DFT results

compound & symmetry & theory & result & lab value \\
\hline
4H-ZnSe & - & DFT (r2SCAN) & strongest infrared line wavenumber 205 cm⁻¹; absolute infrared intensity of the most intense band 176 km/mol; total IR intensity 340 km/mol; maximum polar-mode LO frequency ω$_{LO}$ 249 cm⁻¹ & ZnSe (zincblende, F-43m): zone-centre LO phonon 250 cm⁻¹ (298 K) \\
Ba$_2$(CN$_2$)F$_2$ & P$\bar{3}$m1 & hybrid DFT (HSE06) & clamped-ion dielectric permittivity ε(∞) 2.58; RI 1.61; optical birefringence 0.173; below-gap reflectance 0.054; electronic polarizability 11.6 Å³ per formula unit & - \\
Cu$_2$HgSiSe$_2$S$_2$ & C2 & HSE06+SOC & undoped Seebeck coefficient at 600 K -551 uV/K; undoped Seebeck coefficient at 900 K -396 uV/K & - \\
Li$_5$ReN$_4$ & Pmmn & DFT (r2SCAN) & E$_{form}$ -0.80 eV/atom & - \\